DFT results

Y3AlTe6 (R-3), at 2 GPa by DFT-PBEsol → average volume per atom 29 Å3/atom